DFT results

In experiments on unstrained NiCl2 (CdCl2 type, R-3m), the ordered moment is 2.11 μB (for Ni). When CdCl2-type nickel dichloride (-1% biaxial strain in the (0001) plane) is calculated with DFT (LDA), the harmonic average of the effective mass of holes over crystal directions is 1.190 m₀ and the maximum site-projected spin moment is 1.411 μB.

We ran DFT-PBE on Sc3AlN4 (C2/m) (+6.75% shear strain between [100] and [010]) (remark: doubtful: the gap is so narrow that the bands may be inverted) and found that its harmonic average of the effective mass of holes over crystal directions is 0.424 m₀.

When CdHgZn3S5 (R3m) is calculated with WC, the harmonic average of the effective mass of holes over crystal directions is 0.355 m₀.

In experiments on unstrained SiC (4H, P63mc), the hole mass is 1 m_e (density-of-states). We ran PBE+D3(BJ) on 24R-silicon carbide (+3.6% shear strain between [0001] and [1-100]) and found that its harmonic average of the effective mass of holes over crystal directions is 0.605 m₀.

When InGaO3 (Cm) (+3% uniaxial strain along [010], other dimensions held) is calculated with DFT-PBEsol, the harmonic average of the effective mass of holes over crystal directions is 2.323 m₀, the ΔE vs. the undeformed cell is 7.771 meV per atom and the uniaxial tensile stress (negative in compression) is 7.098 GPa.

When In5PS4Cl2 (Amm2) is calculated with DFT-PBE, the harmonic average of the effective mass of holes over crystal directions is 0.300 m₀.

We ran DFT-PBE on SiGeN2O (P21, no. 4) (-1% biaxial strain in the (100) plane) (remark: doubtful) and found that its harmonic average of the effective mass of holes over crystal directions is 1.871 m₀.

When Mg6Cd2S5Se3 (P3m1, no. 156) (-1.5% biaxial strain in the (0001) plane) is calculated with mBJ, the harmonic average of the effective mass of holes over crystal directions is 0.602 m₀.

When a sheet of Bi2Se3 is calculated with r2SCAN+D3(BJ) (remark: doubtful), the harmonic average of the effective mass of holes over crystal directions is 1.025 m₀.

When NbTaO5 (Cm, no. 8) is calculated with DFT-r2SCAN, the harmonic average of the effective mass of holes over crystal directions is 1.248 m₀.

We ran DFT (LDA) on HfGeTi2O8 (Pmm2, no. 25) (+1.5% shear strain between [010] and [001]) and found that its harmonic average of the effective mass of holes over crystal directions is 2.271 m₀.

When lanthanum lutetium oxide (LaLuO3) (P3m1, no. 156) is calculated with DFT-PBEsol (remark: doubtful), the harmonic average of the effective mass of holes over crystal directions is 1.087 m₀.

We ran WC on Zr2YKO6 (P4/mmm, no. 123) (remark: doubtful) and found that its harmonic average of the effective mass of holes over crystal directions is 1.284 m₀.

When SnSi5C6 (P3m1, no. 156) is calculated with GFN1-xTB (tight binding), the harmonic average of the effective mass of holes over crystal directions is 1.073 m₀.

We ran rVV10 on SnZnO2 (P4mm) (at 1.5 GPa) and found that its harmonic average of the effective mass of holes over crystal directions is 0.929 m₀.

When Zn8S7Se (P3m1, no. 156) is calculated with PBE+D3, the harmonic average of the effective mass of holes over crystal directions is 0.434 m₀.